Formula & Case & Method & Remark & Result \\
\hline
hydroxyl-covered hexagonal La$_{2}$O$_{3}$(0001) bearing 10.0 OH groups per square nanometer & surface O atom (bonded to 2 La, and to Zr of the adsorbate; 0.1 Å below the adsorbate-free surface's top heavy atom) beside the adsorbed product of the step O-H* + O-Zr(C5H5)(NMe2)2* → (O)2Zr(C5H5)(NMe2)* + HNMe2 (earlier: ZrCp(NMe2)3 binds at O-H and loses NMe2 as HNMe2), areal coverage of 0.83 per square nanometer & HSE06 ΔSCF on r2SCAN+rVV10 geometries & its lab check passed, but had no case like this; one of several forms of this termination; the surface is metastable, as it has a lower form; the product may have lower forms; a little less sure, as it converged slowly & O 1s binding energy (referenced to the vacuum level of the adsorbate-free surface, calibrated to one measured line) 532.37 eV \\
(0001) face of wurtzite-structure ZnO after hydroxylation, carrying 5.6 OH bridges per nm² & surface O atom (bonded to H and Zn, and to Ga of the adsorbate; 0.6 Å above the adsorbate-free surface's top heavy atom) beside the adsorbed product of the step O-Ga(NMe2)2* + H2O → O-Ga(NMe2)(OH)* + HNMe2 (earlier: Ga(NMe2)3 monomer binds at O-H and loses NMe2 as HNMe2), areal coverage of 0.92 per square nanometer & r2SCAN ΔSCF on r2SCAN+rVV10 geometries & its lab check passed, but had no case like this; the slab has an unscreened polarization field; the slab's own field lowers the top's lines by roughly 0.2 eV against the substrate's; the product may have lower forms & O 1s binding energy (referenced to the vacuum level of the adsorbate-free surface, calibrated to one measured line) 535.15 eV; O 1s BE shift from the substrate signal 1.88 eV; initial-state contribution to the substrate-referenced oxygen 1s binding-energy shift 0.51 eV \\
amorphous Al$_{2}$O$_{3}$ with 7.2 OH groups/nm² & surface O atom (bonded to 2 Al, and to Al of the adsorbate; 2.2 Å below the adsorbate-free surface's top heavy atom) beside the adsorbed product of the step O-H* + AlMe3 → O-AlMe2* + CH4, areal coverage of 0.90 per square nanometer & r2SCAN ΔSCF on r2SCAN+rVV10 geometries & its lab check passed, but had no case like this; one small patch, and a learned potential made the glass; the surface is metastable, as it has a lower form; the product may have lower forms & O 1s binding energy (referenced to the vacuum level of the adsorbate-free surface, calibrated to one measured line) 536.65 eV; O 1s BE shift from the substrate signal 0.62 eV; initial-state contribution to the substrate-referenced oxygen 1s binding-energy shift 0.59 eV; final-state (screening) contribution to the O 1s binding energy shift from the substrate line 0.03 eV \\
clean In$_{0.5}$Ga$_{0.5}$As(110) & O atom (in OH; bonded to H, and to Ga of the surface; accepting an H bond from O) of reacted H2O2 (split into OH (on As) and OH (on Ga)), areal coverage of 0.69 per square nanometer & HSE06 ΔSCF on r2SCAN+rVV10 geometries & its lab check passed, but had no case like this; the alloy is an ordered stand-in; other products may be lower & O 1s binding energy (referenced to the vacuum level of the adsorbate-free surface, calibrated to one measured line) 535.55 eV \\
(101) surface of α-cristobalite SiO$_{2}$ with a single-silanol density of 4.9 nm⁻² & O atom (in a molecule with no bond to the surface; bonded to B and C; accepting an H bond from O; one of 3 alike) of intact adsorbed B(OEt)3, areal coverage of 0.61 per square nanometer & r2SCAN ΔSCF on r2SCAN+rVV10 geometries & its lab check passed, but had no case like this & O 1s binding energy (referenced to the vacuum level of the adsorbate-free surface, calibrated to one measured line) 538.80 eV; O 1s BE shift from the substrate signal 0.83 eV; initial-state contribution to the substrate-referenced oxygen 1s binding-energy shift 0.78 eV; final-state (screening) contribution to the O 1s binding energy shift from the substrate line 0.05 eV \\
hydroxylated monoclinic HfO2(001), with 7.6 bridging OH per nm² & surface O atom (bonded to 2 Hf, and to B of the adsorbate; 0.1 Å below the adsorbate-free surface's top heavy atom) beside intact adsorbed BCl3, coverage 0.95 per nm² & HSE06 ΔSCF on r2SCAN+rVV10 geometries & its lab check passed, but had no case like this & O 1s binding energy (referenced to the vacuum level of the adsorbate-free surface, calibrated to one measured line) 536.39 eV; O 1s BE shift from the substrate signal 1.08 eV \\
amorphous Ta2O5 with 4.7 OH per nm² & surface O atom (bonded to 2 H and Ta; donating an H bond to Cl, donating an H bond to O; 1.1 Å below the adsorbate-free surface's top heavy atom) beside reacted SiMe3Cl (split into C3H9Si (on O) and Cl (with no bond to the surface)), coverage 0.79 per nm² & r2SCAN ΔSCF on r2SCAN+rVV10 geometries & its lab check passed, but had no case like this; one small patch, and a learned potential made the glass; the surface is metastable, as it has a lower form; other products may be lower & O 1s binding energy (referenced to the vacuum level of the adsorbate-free surface, calibrated to one measured line) 537.53 eV; O 1s BE shift from the substrate signal 2.30 eV; initial-state contribution to the substrate-referenced oxygen 1s binding-energy shift 0.77 eV; final-state (screening) contribution to the O 1s binding energy shift from the substrate line 1.53 eV \\
hydroxylated anatase TiO$_{2}$(001) at a terminal OH coverage of 4.7 nm⁻² & surface O atom (bonded to H and Ti, and to Al of the adsorbate; donating an H bond to O; level with the adsorbate-free surface's top heavy atom) beside intact adsorbed AlMe3, areal coverage of 0.78 per square nanometer & PBEsol ΔSCF on r2SCAN+rVV10 geometries & its lab check passed, but had no case like this; the real surface's full reconstruction is left out; at best metastable, as a reacted form is lower & O 1s binding energy (referenced to the vacuum level of the adsorbate-free surface, calibrated to one measured line) 536.82 eV; O 1s BE shift from the substrate signal 1.13 eV \\
bare Ir(111) & O atom (in C5H7CuO2; bonded to C and Cu; one of 2 alike) of the adsorbed product of the step Cu(acac)2 → Cu(acac)* + acac*, coverage 0.98 per nm² & RPBE ΔSCF on r2SCAN+rVV10 geometries & its lab check passed, but had no case like this; the product may have lower forms & O 1s BE (vs. E$_{F}$, one-point calibration to experiment) 530.96 eV \\
amorphous InGaZnO$_{4}$ with 6.9 OH groups/nm² & surface O atom (bonded to Zn and Ga, and to Ta of the adsorbate; 0.6 Å below the adsorbate-free surface's top heavy atom) beside the adsorbed product of the step O-Ta(NMe2)4* + H2O → O-Ta(NMe2)3(OH)* + HNMe2 (earlier: Ta(NMe2)5 binds at O-H and loses NMe2 as HNMe2), areal coverage of 0.86 per square nanometer & r2SCAN ΔSCF on r2SCAN+rVV10 geometries & its lab check passed, but had no case like this; one small patch, and a learned potential made the glass; the surface is metastable, as it has a lower form; the product may have lower forms & O 1s binding energy (referenced to the vacuum level of the adsorbate-free surface, calibrated to one measured line) 534.85 eV; O 1s BE shift from the substrate signal 0.31 eV; initial-state contribution to the substrate-referenced oxygen 1s binding-energy shift 0.02 eV; final-state (screening) contribution to the O 1s binding energy shift from the substrate line 0.29 eV \\
bare diamond(100), with symmetric dimers (2×1) & O atom (in C5H7O2; bonded to 2 C) of reacted acetylacetone (enol) (split into C5H7O2 (on C) and H (on C)), areal coverage of 0.99 per square nanometer & HSE06 ΔSCF on r2SCAN+rVV10 geometries & other products may be lower & O 1s binding energy (referenced to the vacuum level of the adsorbate-free surface, calibrated to one measured line) 537.42 eV \\
bare Al(111) & O atom (bonded to H and C, and to Al of the surface) of intact adsorbed hexafluoroacetylacetone (enol), coverage 0.91 per nm² & RPBE ΔSCF on r2SCAN+rVV10 geometries & its lab check passed, but had no case like this & O 1s BE (vs. E$_{F}$, one-point calibration to experiment) 533.73 eV \\
hydroxylated β-Ga$_{2}$O$_{3}$(010) surface with 5.8 terminal and 5.8 bridging OH groups per nm² & surface O atom (bonded to H and Ga, and to Ga of the adsorbate; 0.3 Å below the adsorbate-free surface's top heavy atom) beside the adsorbed product of the step O-GaMe2* + H2O → O-GaMe(OH)* + CH4 (earlier: GaMe3 binds at O-H and loses Me as CH4), areal coverage of 0.73 per square nanometer & PBEsol ΔSCF on r2SCAN+rVV10 geometries & its lab check passed, but had no case like this; the product may have lower forms & O 1s binding energy (referenced to the vacuum level of the adsorbate-free surface, calibrated to one measured line) 537.79 eV; O 1s BE shift from the substrate signal 2.02 eV \\
hydroxylated monoclinic ZrO$_{2}$ ($\bar{1}$11) facet with 4.5 μ-OH groups per nm² & O atom (in C9H17N2O3Zr; bonded to C and O, and to Zr of the surface) of the adsorbed product of the step O-Zr(C5H5)(NMe2)2* + O3 → O-Zr(C5H5)(NMe2)(NMeCH2-OOOH)* (earlier: ZrCp(NMe2)3 binds at O-H and loses NMe2 as HNMe2), areal coverage of 0.75 per square nanometer & HSE06 ΔSCF on r2SCAN+rVV10 geometries & its lab check passed, but had no case like this; the product may have lower forms; less sure, as electrons probably drifted into a level that the hole pulls down & O 1s binding energy (referenced to the vacuum level of the adsorbate-free surface, calibrated to one measured line) 538.21 eV; O 1s BE shift from the substrate signal 3.57 eV \\
bare rutile SnO2(110) & O atom (in C2H3O2; bonded to C, and to Sn of the surface; one of 2 alike) of reacted acetic acid (split into C2H3O2 (on Sn) and H (on O)), coverage 0.78 per nm² & PBEsol ΔSCF on r2SCAN+rVV10 geometries & its lab check passed, but had no case like this; other products may be lower & O 1s binding energy (referenced to the vacuum level of the adsorbate-free surface, calibrated to one measured line) 538.47 eV; O 1s BE shift from the substrate signal 1.64 eV \\